1. amorphous In-Ga-O with In:Ga = 3:1, O atom (bonded to 2 In and 2 Ga; 3.84 Å from the defect) at interstitial H (charge -1; as H on metal; nearest metals Ga at 1.7 Å, In at 2.0 Å, Ga at 2.6 Å, In at 3.6 Å and Ga at 3.7 Å): DFT (r2SCAN) (remark: such values missed their lab check; a learned potential made the glass; usually not the lowest form at this charge) ¹⁷O quadrupolar coupling constant C_Q -3.12 MHz, asymmetry parameter η of the electric field gradient tensor 0.57
2. clean (111)-oriented Cu2O surface, C atom (in C2H5Zn; bonded to 3 H and C, and to Cu of the surface) of reacted ZnEt2 (split into C2H5Zn (on Cu and O) and C2H5O (with O from the slab, with no bond to the surface)), adsorbed at a surface density of 0.81 × 10¹⁴ per cm²: r2SCAN ΔSCF on r2SCAN+rVV10 geometries (remark: not checked against measurements; another termination may be more stable; the surface is metastable, as it has a lower form; includes a rearrangement of the slab; other products may be lower) C 1s binding energy shift vs. C bonded to 3 H and C in gas-phase DEZ -0.12 eV, initial-state part of the C 1s shift (relative to C bonded to 3 H and C in gaseous ZnEt2) 2.16 eV, final-state (screening) part of the C 1s shift relative to C bonded to 3 H and C in gaseous ZnEt2 -2.28 eV
3. crystalline germanium (Fd-3m) with 6.8×10²⁰ cm⁻³ of vanadium impurities occupying 1.56% of the lattice sites, neutral dopants arranged periodically, fixed undoped r2SCAN cell, without spin-orbit interaction, Ec evaluated at L: LAK on r2SCAN geometries (remark: not checked against measurements) mean position of the majority-spin V d resonance in the conduction band with respect to the valence band top 1.22 eV, minimum energy of the spin-majority V d level in the CB, measured from the valence band maximum 0.89 eV, top of the vanadium d level, majority spin, in the conduction band, above the valence band edge 1.60 eV, occupation of the majority-spin V d level in the conduction band 0.0 %, PDOS weight on V of the majority-spin V-d conduction-band level 48 %
4. monoclinic HfO2 [P21/c], copper–lanthanum complex (Cu(i)–La(Hf)), charge -1, spin 1/2, about C1 symmetry, nucleus: Cu with 3 O at 1.94 to 2.23 Å and 4 Hf at 2.59 to 2.77 Å, part of the defect and with the most spin: r2SCAN on HSE06 geometries (remark: this charge is never the stable one) net spin within the atom's Voronoi cell 0.273 electrons
5. Ge silicate Ge-O scission by OH⁻ (GeF3-OSi(OH)3 cluster, aqueous phase), 1 M etchant, 3 more waters treated explicitly, associative channel: LC-ωPBE-D3(BJ)/SMD//B3LYP-D4 (remark: this method missed its lab check; the change with temperature is unreliable) log10 of the Eyring rate constant per bond (s⁻¹) at 80 °C and 1 M etchant 6.9
6. amorphous In-Ga-Zn oxide (In:Ga:Zn = 3:2:1), O atom (bonded to 1 In and 2 Ga; 2.74 Å from the defect) at an O vacancy holding two H (charge 0; as two H on metals; the missing O was bonded to 1 In, 1 Ga and 1 Zn; nearest metals Ga at 1.8 Å, Zn at 1.9 Å, In at 2.2 Å, Ga at 3.2 Å and Ga at 3.5 Å): DFT (r2SCAN) (remark: such values missed their lab check; a learned potential made the glass) ¹⁷O quadrupolar coupling constant C_Q 5.25 MHz, asymmetry parameter η of the electric field gradient tensor 0.12
7. zinc-blende AlAs [F-43m], vacancy–carbon complex (V(As)–C(As)), charge +2, Cs symmetry, local vibrational mode: the 8th highest of 8, mostly of atoms other than the defect's C, in a phonon gap: DFT (r2SCAN) (remark: the structure may be metastable in r2SCAN) mode kinetic energy fraction on Al at 2.04 Å from the defect's C 0.25, fractional contribution to the mode's kinetic energy from the larger contributor of 2 aluminum atoms 2.03 Å from the defect's carbon 0.14, fractional contribution to the mode's kinetic energy from the smaller contributor of 2 aluminum atoms 2.03 Å from the defect's carbon 0.13, fraction of the mode's kinetic energy localized on the defect's C atom 0.07, mode kinetic energy fraction on Al at 1.95 Å from the defect's C 0.07, kinetic energy fraction of the mode localized on an As atom near the defect 0.06
8. a-Al2O3/a-InGaZnO4 stack, added F atom (bonded to 1 Al at 1.73 Å and 1 In at 2.30 Å with an angle of 117°; 2.3 Å into the amorphous Al2O3 from the interface) at an O vacancy with added F (charge +1; 2.3 Å into the amorphous Al2O3 from the interface) in a stack: HSE06 ΔSCF (remark: atoms' shifts narrowly missed their lab check; one small model of the interface) core-level F 1s binding energy (on a scale that puts the mean O 1s line of the amorphous Al2O3 at 531 eV, calibrated to one measured line of each element) 686.00 eV
9. one Rh atom filling a single Si vacancy 0.6 Å beneath the Co/Si-terminated (100) facet of CoSi: rev-vdW-DF2 (remark: this method missed its lab check on pure metals) solute segregation energy (zero at the corresponding site 4.4 Å deep, negative where this site is more stable) -0.50 eV
10. Mo3Si [Pm-3n], Br trapped at a vacancy of Si, Br in 12-fold Mo coordination: DFT (r2SCAN) nearest Br–Mo separation 2.79 Å, Br offset from the closest perfect-lattice Si position (a vacancy) 0.00 Å
11. SiH2Cl2 adsorbed on amorphous Ta2O5 with 4.7 OH per nm², coverage 0.79 per nm², reacted: split into SiH2Cl (on O) and Cl (on Ta), 1 Si-Cl bond opened: RPBE-D3//r2SCAN+rVV10 (remark: not checked against measurements; one small patch, and a learned potential made the glass; the surface is metastable, as it has a lower form; other products may be lower) energy change on reactive adsorption of the gas-phase molecule (negative if exothermic) -1.65 eV
12. breakdown of CH3OH* into CH3* and OH* on an Mo(110) surface carrying a preadsorbed O layer of 8.0 atoms per nm², A = 1.12 nm²: harmonic transition-state theory on optB88-vdW//rev-vdW-DF2 (remark: the same calculation in rev-vdW-DF2 missed its lab check on clean surfaces' barriers; any barrier to entering the layer is left out) log10(sr) at 300 °C, with sr the reactive sticking coefficient without blocking by the layer -3.6